First-principles data

When In4P2BiSb in P-4m2 is calculated with PBEsol+D3, the bulk modulus is 54 GPa.
We ran DFT (LDA) on rhombohedral CdAlSbS in R3m, No. 160 and found that its volume is 25.9 Å³/atom.
When Cu2Al2SeSTe2 in C2 (+1.5% uniaxial strain along [010]) is calculated with DFT-r2SCAN, the lowest optical phonon at the zone centre (negative if imaginary) is 60.06 cm⁻¹.
We ran DFT-r2SCAN on monoclinic Mg2NbO3 in C2/m, No. 12 and found that its bulk modulus is 204 GPa.
When hexagonal Si2CGe in P6_3mc, No. 186 (-0.75% isotropic strain within the (0001) plane) is calculated with PET-OMAD-S (machine-learned potential), the volume is 14.8 Å³/atom.
We ran optB86b-vdW on orthorhombic GaAlB2N4 in Amm2, No. 38 and found that its shear modulus (Hill average) is 177.1 GPa, its Young's modulus (Hill average) is 432.7 GPa, its Poisson's ratio (Hill average) is 0.222, its Vickers hardness (empirical estimate) is 26.74 GPa and its longitudinal speed of sound in a polycrystal is 10.66 km/s.
When tetragonal Pd3FeZn2 in P4/mmm, No. 123 is calculated with DFT-PBEsol, the density of states within about 0.2 eV of the Fermi level is 0.456 states/eV per atom, the spin polarisation near the Fermi level is -50.43 %, the shear modulus (Hill average) is 69.95 GPa, the Young's modulus (Hill average) is 185.2 GPa, the elastic constant C11 is 275.7 GPa and the elastic constant C12 is 99.01 GPa.
We ran DFT-r2SCAN on monoclinic Sn3GeO8 in C2/m, No. 12 (remark: without LO-TO splitting) and found that its highest zone-center phonon frequency is 784 cm-1.
We ran DFT-HSE06 on tetragonal SrGaN in P4/nmm, No. 129 (-1% axial strain in the [100] direction) and found that its lowest optical phonon at the zone centre (negative if imaginary) is 59.19 cm⁻¹.
When rhombohedral TiNiSi4 in R-3m, No. 166 (+0.75% axial strain in the [11-20] direction) is calculated with PET-OMat-S (machine-learned potential), the lowest optical phonon at the zone centre (negative if imaginary) is 154.9 cm⁻¹.
When hexagonal Sc2Te in P6_3/mmc, No. 194 is calculated with DFT-PBEsol, the density of states within about 0.2 eV of the Fermi level is 1.814 states/eV per atom, the shear modulus (Hill average) is 32.37 GPa, the Young's modulus (Hill average) is 82.39 GPa, the elastic constant C11 is 87.57 GPa, the elastic constant C12 is 40.25 GPa and the elastic constant C13 is 40.20 GPa.
We ran DFT-PBEsol on cristobalite-like boron orthophosphate (P = 4 GPa) and found that its shear modulus (Hill average) is 62.09 GPa, its Young's modulus (Hill average) is 143.8 GPa, its elastic constant C11 is 155.5 GPa, its elastic constant C12 is -26.87 GPa and its elastic constant C13 is 61.72 GPa.
We ran r2SCAN+D3(BJ) on tetragonal Zn2IBr3 in P-4m2, No. 115 and found that its calculated band gap is 0.00 eV.
When VW2 in C2/m is calculated with SevenNet-0 (machine-learned potential), the bulk modulus is 279 GPa.
We ran SevenNet-0 (machine-learned potential) on KNa2TlBrCl3 in Pm (+3% biaxial strain in the (001) plane) and found that its energy relative to the unstrained cell is 4.376 meV/atom and its mean in-plane stress, positive in tension is 0.786 GPa.
We ran DFT-r2SCAN on tetragonal CdZnSe2 in P-4m2, No. 115 and found that its lattice constant a is 4.147 Å, its lattice constant c is 5.967 Å, its density is 5.431 g/cm³, its mean distance to the nearest neighbour is 2.515 Å, its shortest distance from Se to its first shell of neighbours is 2.473 Å and its longest distance from Se to its first shell of neighbours is 2.641 Å.